Computed values

Formula, Space group, Method, Remark, Result
Ca2GeP2, Cmc21, r2SCAN meta-GGA, -, mean atomic volume 22 Å³/atom
Sc2AlN3, C2/m, PET-OMAD-S (machine-learned potential), without LO-TO splitting, ω_max(Γ) 744 cm-1